Simulation summary

SrBiO2I (I4mm, tetragonal) by r2SCAN with spin-orbit coupling => overall proportion of CBM spin polarization along one axis from r2SCAN 50 %, valley splitting at the valence band maximum (r2SCAN) 0.000 meV